{"compound": "HgCaF4", "space_group": "P4/mmm, no. 123", "method": "TPSSh", "remark": "doubtful: it includes the strain energy of another functional's geometry", "enthalpy of mixing ΔH_mix from the Fm-3m end members CaF2 and HgF2 [meV atom⁻¹]": -0.825}
{"compound": "HgCa3F8", "space_group": "Pm-3m, no. 221", "method": "B3PW91", "remark": "doubtful: it includes the strain energy of another functional's geometry", "enthalpy of mixing ΔH_mix from the Fm-3m end members CaF2 and HgF2 [meV atom⁻¹]": 0.248}